- Ge3SiC (R3m): PET-OMat-S (machine-learned potential) shear modulus (Hill average) 52.41 GPa, Young's modulus (Hill average) 129.4 GPa, elastic constant C11 143.4 GPa, elastic constant C12 43.63 GPa, elastic constant C13 41.66 GPa, elastic constant C33 197.8 GPa
- cubic HfO₂ (Fm3̄m, #225): DFT-HSE06 calculated smallest direct gap 5.350 eV; vs experiment: HfO2 (phase not stated): smallest direct gap 5.9 eV
- B2 IrAl: vdW-DF-cx (remark: doubtful) density of states within about 0.2 eV of the Fermi level 0.242 states/eV per atom
- HfZrW2N4O4 (Cm): DFT-PBE calculated smallest direct gap 1.644 eV
- tetragonal YOCl (P4/nmm): rVV10 calculated smallest direct gap 5.053 eV
- ordered ZnS₀.₅Te₀.₅ (R3m, #160): DFT-PBEsol calculated smallest direct gap 0.269 eV
- SrAg4PbO4 (C2), +3% biaxial strain in the (010) plane, other dimensions held: DFT-HSE06 calculated smallest direct gap 3.070 eV
- ordered W₀.₇₅Mo₀.₂₅Se₂ (Pmm2, #25), ε_[100] = +1.6%, uniaxial: rev-vdW-DF2 (remark: doubtful) mean electron effective mass 0.77 m_e